Simulation summary

crystal & case & method & remark & result \\
\hline
SiI4* → SiI3* + I* on Co/Si-terminated CoSi2(110) & - & r2SCAN+rVV10//rev-vdW-DF2 & not checked against measurements & reaction energy (each species adsorbed separately) -1.76 eV \\
the reaction CH3OH* → CH3* + OH* on Ru(0001) precovered with 1.3 dmbd per nm² & 1.59 nm² cell, dmbd: 2,3-dimethylbutadiene & RPBE//rev-vdW-DF2 & not checked against measurements & reaction energy (each species adsorbed separately) -0.53 eV \\
otherwise adsorbate-free Si(001)-(2×1) capped by one monolayer of Ge & reaction SiH2Cl* → SiHCl* + H* (decomposition of an adsorbed fragment; the group's H moves to a surface Ge atom that is two bonds from its site) at the two atoms of one dimer (Ge-SiH2Cl and Ge-Cl), A = 2.36 nm² per surface cell & r2SCAN+rVV10 & not checked against measurements; the reference surface relaxed to a lower form & reaction energy 0.91 eV; reaction energy (to the product, at the best site found) -0.31 eV \\
reaction of adsorbed NH3 with adsorbed iodine to form adsorbed NH2 and adsorbed HI on Al/Cu-terminated θ-CuAl2(101) & - & RPBE//rev-vdW-DF2 & not checked against measurements & reaction energy (each species adsorbed separately) 1.36 eV \\
the reaction CHC(C)CH(O)CC* → CHC(C)CHO* + C2* on Ir(100) & - & r2SCAN+rVV10//rev-vdW-DF2 & not checked against measurements & reaction energy (each species adsorbed separately) -0.14 eV \\
AlH(CH3O)* → Al(CH3O)* + H* on the Al-terminated D0₂₃ ZrAl3(110) surface & - & RPBE//rev-vdW-DF2 & this method puts whole depositions too far uphill & reaction energy (each species adsorbed separately) 0.43 eV \\
elementary step *Al(CH3CH(CH2)CH3)2Cl → *Al(CH3CH(CH2)CH3)Cl + *CH3CH(CH2)CH3 over the Al-terminated Ni2Al3 (10-11) facet & - & r2SCAN+rVV10//rev-vdW-DF2 & this method puts whole depositions too far uphill & reaction energy (each species adsorbed separately) -0.41 eV \\
reaction H2O* + O* → 2 OH* on Al/Cu-terminated η2-CuAl(001) (axes b < c < a) & - & rev-vdW-DF2 & not checked against measurements & reaction energy (each species adsorbed separately) -0.83 eV \\